Computed values

Formula, System, Theory, Remark, Result
P63/mmc Zr2InN(0001) on P3121 Te(10-10), -, r2SCAN+rVV10 with HSE06 band edges, this method failed a lab check: a barrier's change between two metals on one substrate, electron injection barrier 0.32 eV; hole injection barrier 0.09 eV
orthorhombic CoGe2(201)/rhombohedral Cs2O(10-14) Schottky contact, -, r2SCAN+rVV10 with HSE06 band edges, this method failed a lab check: a barrier's change between two metals on one substrate, electron injection barrier 1.22 eV; hole injection barrier 1.05 eV
L12 ScRh3(111)/trigonal GaPO4(0001) Schottky contact, -, r2SCAN+rVV10 with HSE06 band edges, this method failed a lab check: a barrier's change between two metals on one substrate, electron injection barrier 2.50 eV; hole injection barrier 4.21 eV
Cr(110) on Ga2O3(0001) (corundum structure), -, r2SCAN+rVV10 with HSE06 band edges, -, electron injection barrier 1.25 eV
TiCo3 on Si(111), -, r2SCAN with HSE06 band edges, this method failed its lab check, electron injection barrier 0.56 eV; hole injection barrier 0.56 eV
trigonal Ag2F(01-11)/B1 NaH(100) Schottky contact, -, r2SCAN+rVV10 with HSE06 band edges, this method failed a lab check: a barrier's change between two metals on one substrate, electron injection barrier 2.84 eV; hole injection barrier 2.05 eV
RhSi on InAlAs2(110), -, r2SCAN with HSE06 band edges, this method failed a lab check: a barrier's change between two contacts on one III–V crystal; this method failed a lab check: a barrier's change between two nitrides or other such compounds on Si or Ge, electron injection barrier 0.57 eV; hole injection barrier 0.79 eV
As(0001)/monolayer WSSe (S side down), -, r2SCAN+rVV10 with HSE06 band edges, "this method failed a lab check: a barrier's change between two contacts, against spectra", electron injection barrier 0.352 eV; hole injection barrier 1.578 eV
Pm-3m LaMg(100) on P4/nmm SnO(001), -, r2SCAN+rVV10 with HSE06 band edges, this method failed a lab check: a barrier's change between two metals on one substrate, electron injection barrier -0.09 eV; hole injection barrier 0.33 eV
RhTe2 on GaN(0001), -, r2SCAN with HSE06 band edges, this method failed its lab check, electron injection barrier 0.42 eV; hole injection barrier 2.74 eV
Cr(110)/Y2O3(110) interface, -, r2SCAN+rVV10 with HSE06 band edges, -, electron injection barrier 1.46 eV
Os(0001) on CeO2(111) (fluorite structure), -, r2SCAN+rVV10 with HSE06 band edges, -, electron injection barrier 0.84 eV
ScRh3 on InP(001), -, r2SCAN with HSE06 band edges, this method failed its lab check, electron injection barrier 0.11 eV; hole injection barrier 1.23 eV
tetragonal Ta5Si3(211)/orthorhombic BaBr2(100) Schottky contact, -, r2SCAN+rVV10 with HSE06 band edges, this method failed a lab check: a barrier's change between two metals on one substrate, electron injection barrier 1.68 eV; hole injection barrier 3.51 eV
body-centered cubic Mo(110)/trigonal HfS2(0001) Schottky contact, -, r2SCAN+rVV10 with HSE06 band edges, this method failed a lab check: a barrier's change between two metals on one substrate, electron injection barrier 0.20 eV; hole injection barrier 1.64 eV
Cl as an interstitial at the interface of WSi2(110) on Si(001), 1.12×10¹⁴ per cm², HSE, another sort of site lies lower; an idealized interface; the same calculation in r2SCAN failed its lab check, n-type Schottky barrier height 0.86 eV; hole barrier height 0.29 eV